Computed values

When m-HfO$_2$ (P21/c) with 50 cat.% Zr filling consecutive cation layers one by one along the polar phase's a axis (Hf$_{16}$Zr$_{16}$O$_{64}$ supercell, zero stress) is calculated with DFT-HSE06 (remark: not checked against measurements), the ⟨ε$_∞$⟩ is 4.39.
We ran r²SCAN+rVV10 on GaN:Dy (33.3 cat%), layered hexagonal structure with the layers fixed flat (zero stress, one Ga$_{32}$Dy$_{16}$N$_{48}$ special quasirandom structure (SQS)) (remark: not checked against measurements) and found that its a-axis length is 3.536 Å and its unit-cell parameter c is 4.826 Å.
When GaN:Sb (8.33 cat%), layered hexagonal structure with the layers fixed flat (zero stress, one Ga$_{44}$Sb$_4$N$_{48}$ special quasirandom structure (SQS)) is calculated with DFT-PBEsol (remark: not checked against measurements), the a-axis length is 3.373 Å and the unit-cell parameter c is 4.744 Å.
When a gain peak (mostly the Si-H stretch of SiH bonded to two Si) in the infrared difference spectrum (after less before, reacting groups only, field normal to the surface, 20 cm-1 line width) of the step Cl* + H* → HCl(g) (with both atoms from the first of two neighbouring top atoms that aren't dimerised (SiH-Cl and SiH-H); each site atom also has an outer H) on otherwise hydrogen-saturated 2×1 silicon (001) surface (2.4 nm² surface cell) is calculated with r²SCAN+rVV10 (remark: the product may have lower forms), the vibrational frequency in the harmonic approximation is 2167 cm^-1.
We ran r²SCAN+rVV10 on MoO2Cl2 adsorbed on bare GaN(10-10) (coverage 1.01 per nm², intact) (remark: partly dissociated, with a bond stretched by over 18%; at best metastable, as a reacted form is lower in r2SCAN+rVV10) and found that its adsorbate charge state from Bader charge analysis (net charge, electron gain negative) is -0.36 e and its E$_{vac}$(after adsorption) − E$_{vac}$(before adsorption) is 0.65 eV.
When Bi-doped Ge (Fd-3m, 6.8×10²⁰ cm⁻³, 1.56 at.% substitutional Bi) (non-SOC calculation, ordered array of neutral impurities, host at its undoped r2SCAN lattice constants, conduction band edge defined at L) is calculated with HSE06 on r²SCAN geometries (remark: this method missed its lab check), the band-filling shift of the absorption edge for as many electrons in the rigid bands of the dopant-free host is 0.461 eV, the rigid-band conductivity effective mass of the pure host at the same free-electron density is 0.167 m_0 and the unscreened plasma frequency ħω_p (rigid-band model of the undoped host, same electron density) is 2.37 eV.
We ran DFT-r2SCAN on Cu substituting for Ga in GaP (gallium phosphide) (lowest-energy configuration for each charge state) (remark: not checked against measurements) and found that its charge-state transition level (−1/−2) referenced to the VBM is 0.64 eV, its linear pressure coefficient of ε(-1/-2) − E$_{VBM}$ is 1 meV/GPa and its pressure coefficient of E$_C$ − ε(-1/-2) is -20 meV/GPa.
When an O atom (neighbours Ga at 1.85 Å (which has 3 O), Zn at 1.90 Å (3 O), Zn at 1.97 Å (4 O); 3.13 Å from the defect) at an O vacancy (charge +1; the missing O was bonded to 1 Ga and 2 Zn; nearest metals Ga at 1.7 Å, Zn at 2.0 Å, Zn at 2.1 Å, Zn at 3.0 Å and Ga at 3.5 Å) in amorphous mixed oxide of indium, gallium and zinc in the atomic proportions 2:1:3 is calculated with DFT-r2SCAN (remark: a learned potential made the glass; this form is never the stable one in HSE06), the l = 0 component of the spin population in the atom's PAW augmentation sphere is 0.004 electrons and the p-projected spin density integrated over the atomic PAW sphere is 0.059 electrons.
When a single gas-phase pair of neutral O and Pd atoms (lowest state found, impact parameter b = 0, vs. E$_{cm}$) is calculated with scalar-relativistic CCSD(T) (remark: not checked against measurements), the minimum interatomic separation R$_{min}$ in a collision at 1000 eV is 0.4508 Å.
We ran r²SCAN+rVV10//rev-vdW-DF2 on the reaction Ti(CH3CH(CH3)O)3N* + H* → Ti(CH3CH(CH3)O)2N* + CH3CH(CH3)OH* on N/Ti-terminated TiN(100) (remark: this method puts whole depositions too far uphill) and found that its reaction energy E$_{rxn}$, non-interacting separate adsorbates is 1.22 eV.
We ran CCSD(T)//ωB97X-D3(BJ) on the dissociative (e,2e) reaction of gas-phase FeI(CO) leading to neutral Fe(CO) and the I⁺ ion (remark: not checked against measurements; includes a large, rough spin-orbit shift; a ground state's spin is unsure) and found that its thermochemical onset at 0 K is 13.97 eV.
We ran DD-PBE0 on HSE06 geometries on La on Hf's site next to a vacancy of O in monoclinic HfO2 (P21/c) (charge +2, spin 1/2, on the O site with 3 Hf at a mean 2.08 Å, about C1 symmetry, nucleus: La with 8 O at 2.22 to 3.26 Å, part of the defect, 3.26 Å from the atom with the most spin) (remark: the isotropic part lacks core polarization) and found that its isotropic hyperfine constant a$_{iso}$ of ¹³⁹La is -7.93 MHz and its anisotropic ¹³⁹La hyperfine coupling constant b (A∥ = a + 2b) is 0.84 MHz.